Simulation summary

- m-hafnium oxide, Mg–Nb defect pair (Mg_Hf–Nb_Hf), in its lowest form at each charge: hybrid DFT (HSE06) (remark: the supercell may bias an open shell's anisotropy; not checked against measurements) formation energy change ΔE_form at the VBM for defect charge -2 and a -1.5% hydrostatic change in cell volume 22 meV, formation energy change ΔE_form at the VBM for defect charge -2 and a +1.5% hydrostatic change in cell volume 10 meV, E_form(ε_biax = -2%) − E_form(ε_biax = 0), (001) plane, q = -2, E_F = E_V 71 meV, E_form(ε_biax = +2%) − E_form(ε_biax = 0), (001) plane, q = -2, E_F = E_V -51 meV, change in defect formation energy at -1% strain under uniaxial stress along [100], charge state -2, Fermi level at the VBM 74 meV, change in defect formation energy at +1% strain under uniaxial stress along [100], charge state -2, Fermi level at the VBM -72 meV
- alpha-quartz silica (space group P3_221, No. 154), Al–Ga defect pair (Al_Si–Ga_Si), in its lowest form at each charge: hybrid DFT (HSE06) (remark: the supercell may bias an open shell's anisotropy; not checked against measurements) formation energy change ΔE_form at the VBM for defect charge -1 and a -1.5% hydrostatic change in cell volume 58 meV, formation energy change ΔE_form at the VBM for defect charge -1 and a +1.5% hydrostatic change in cell volume -58 meV, E_form(ε_biax = -2%) − E_form(ε_biax = 0), (001) plane, q = -1, E_F = E_V 156 meV, E_form(ε_biax = +2%) − E_form(ε_biax = 0), (001) plane, q = -1, E_F = E_V -178 meV, E_form(ε = -1%) − E_form(ε = 0), uniaxial σ ∥ [100], q = -1, E_F = E_V, lowest-energy orientation 31 meV, E_form(ε = +1%) − E_form(ε = 0), uniaxial σ ∥ [100], q = -1, E_F = E_V, lowest-energy orientation -67 meV